Computed values

Q: What does r²SCAN+U shifted to the HSE06 gap give for Mo1 O8 W2 Y1 (space group P2/c, monoclinic)?
A: The calculated absorption onset relative to the band gap is 0.03 eV, the direct absorption edge (α = 10 μm⁻¹) is 2.53 eV, the direct optical absorption coefficient α at λ = 589 nm is 4.4 per μm and the maximum theoretical PV efficiency for a 0.5-micrometer-thick absorber (direct absorption only) is 29.9 %.

Task: estimate the r²SCAN with spin–orbit coupling result for Cs3 Ta1 Te4 (space group I-43m, cubic).
Answer: spin-orbit split-off energy 0.40 eV, valence-band spin splitting 1 meV and conduction-band spin splitting Δ_c 3 meV

Task: estimate the r2SCAN result for LaY4Al2 (space group R-3m).
Answer: imaginary part of the interband dielectric function at 3 eV 13 and imaginary part of the interband dielectric function at 5 eV 4.8

Q: What does HSE06 give for Fe2 La1 O8 Sr3 (space group Amm2, orthorhombic)?
A: The maximum absolute site-projected moment within Fe spheres is 3.86 Bohr magnetons and the maximum absolute site-projected moment within O spheres is 0.17 Bohr magnetons.